Calculated properties

| compound | space group | functional | remark | result |
|---|---|---|---|---|
| Rb4ZrTiSb4 | I222 | PET-OMat-S (machine-learned potential) | - | shear modulus (Hill average) 5.84 GPa; Young's modulus (Hill average) 15.57 GPa; highest zone-centre vibration of the computed cell 268.2 cm⁻¹; energy of mixing from Rb2TiSb2 and Rb2ZrSb2 in the Ibam structure 3.227 meV/atom; Poisson's ratio (Hill average) 0.333; longitudinal speed of sound in a polycrystal 2.503 km/s |
| Sr2SH2 | P-3m1 | WC | - | shear modulus (Hill average) 29.65 GPa; Young's modulus (Hill average) 73.23 GPa; elastic constant C11 81.71 GPa; elastic constant C12 24.06 GPa; elastic constant C13 29.70 GPa; elastic constant C33 84.31 GPa |
| LaNb2Al4 | I4/mmm | PET-MAD-S 1.6 (machine-learned potential) | - | shear modulus (Hill average) 55.72 GPa; Young's modulus (Hill average) 140.0 GPa; elastic constant C11 181.7 GPa; elastic constant C12 57.81 GPa; elastic constant C13 62.99 GPa; elastic constant C33 138.2 GPa |
| Na2Li2PbSb2 | R-3m | PET-MAD-S 1.6+D3(BJ) (machine-learned potential) | - | shear modulus (Hill average) 20.43 GPa; Young's modulus (Hill average) 49.97 GPa; elastic constant C11 59.53 GPa; elastic constant C12 17.13 GPa; elastic constant C13 15.16 GPa; elastic constant C33 56.69 GPa |
| NaLiTeF6 | P312 | WC | doubtful: the cell is unstable against strain in DFT | shear modulus (Hill average) 14.82 GPa; Young's modulus (Hill average) 39.00 GPa; elastic constant C11 69.27 GPa; elastic constant C12 31.90 GPa; elastic constant C13 22.40 GPa; elastic constant C33 41.25 GPa |
| Cr3Ru | P4/mmm | SevenNet-l3i5 (machine-learned potential) | doubtful: it relaxed to a cell whose proportions differ from the given one's by over 8% | shear modulus (Hill average) 58.46 GPa; Young's modulus (Hill average) 161.2 GPa; elastic constant C11 274.0 GPa; elastic constant C12 214.4 GPa; elastic constant C13 193.5 GPa; elastic constant C33 253.2 GPa |
| Cs2HgClBr3 | Immm | PET-OMAD-S+D3(BJ) (machine-learned potential) | - | shear modulus (Hill average) 5.85 GPa; Young's modulus (Hill average) 16.03 GPa; Poisson's ratio (Hill average) 0.369; longitudinal speed of sound in a polycrystal 2.378 km/s; transverse speed of sound in a polycrystal 1.082 km/s; elastic Debye temperature 110.8 K |
| Ta4Nb | I4/m | PET-OMat-S (machine-learned potential) | - | shear modulus (Hill average) 30.02 GPa; Young's modulus (Hill average) 85.42 GPa; elastic constant C11 225.7 GPa; elastic constant C12 165.2 GPa; elastic constant C13 161.4 GPa; elastic constant C33 228.0 GPa |
| Na2PtI6 | R-3 | PET-OMat-S+D3(BJ) (machine-learned potential) | - | shear modulus (Hill average) 8.59 GPa; Young's modulus (Hill average) 22.15 GPa; elastic constant C11 31.91 GPa; elastic constant C12 13.25 GPa; elastic constant C13 11.82 GPa; elastic constant C33 22.81 GPa |
| Hg2Zn3Se4Te | R3m | Stillinger-Weber (force field) | - | shear modulus (Hill average) 25.18 GPa; Young's modulus (Hill average) 66.74 GPa; elastic constant C11 106.4 GPa; elastic constant C12 49.89 GPa; elastic constant C13 41.51 GPa; elastic constant C33 95.94 GPa |
| ZrTa2NbN4 | P-6m2 | SevenNet-l3i5 (machine-learned potential) | - | shear modulus (Hill average) 151.2 GPa; Young's modulus (Hill average) 394.0 GPa; elastic constant C11 536.6 GPa; elastic constant C12 239.7 GPa; elastic constant C13 228.7 GPa; elastic constant C33 530.7 GPa |
| Ag5Cu4 | Fmmm | PET-MAD-S 1.6 (machine-learned potential) | - | shear modulus (Hill average) 32.54 GPa; Young's modulus (Hill average) 88.18 GPa; Poisson's ratio (Hill average) 0.355; longitudinal speed of sound in a polycrystal 3.816 km/s; transverse speed of sound in a polycrystal 1.810 km/s; elastic Debye temperature 247.3 K |
| Co4Hf2SiGe3 | Amm2 | SevenNet-l3i5 (machine-learned potential) | - | shear modulus (Hill average) 39.67 GPa; Young's modulus (Hill average) 110.2 GPa; highest zone-centre vibration of the computed cell 394.1 cm⁻¹; energy of mixing from Co2HfSi2 and Co2HfGe2 in the I4/mmm structure -10.75 meV/atom; Poisson's ratio (Hill average) 0.389; longitudinal speed of sound in a polycrystal 4.736 km/s |
| CsRb3Br4F4 | Amm2 | SevenNet-l3i5 (machine-learned potential) | - | shear modulus (Hill average) 6.58 GPa; Young's modulus (Hill average) 17.39 GPa; highest zone-centre vibration of the computed cell 293.7 cm⁻¹; energy of mixing from RbBrF and CsBrF in the I4/mmm structure 3.913 meV/atom; Poisson's ratio (Hill average) 0.320; longitudinal speed of sound in a polycrystal 2.610 km/s |
| Cs4Te3Se3 | P1 | PET-OMAD-S+D3(BJ) (machine-learned potential) | - | shear modulus (Hill average) 12.07 GPa; Young's modulus (Hill average) 30.51 GPa; highest zone-centre vibration of the computed cell 195.3 cm⁻¹; energy of mixing from Cs2Te3 and Cs2Se3 in the Cmc21 structure -39.42 meV/atom; Poisson's ratio (Hill average) 0.264; longitudinal speed of sound in a polycrystal 2.625 km/s |
| Sc6AsP2Sb3 | C2/m | MACE-MPA-0 (machine-learned potential) | - | shear modulus (Hill average) 43.92 GPa; Young's modulus (Hill average) 110.5 GPa; highest zone-centre vibration of the computed cell 296.0 cm⁻¹; energy of mixing from Sc2AsSb and Sc2PSb in the R-3m structure 3.300 meV/atom; Poisson's ratio (Hill average) 0.258; longitudinal speed of sound in a polycrystal 5.293 km/s |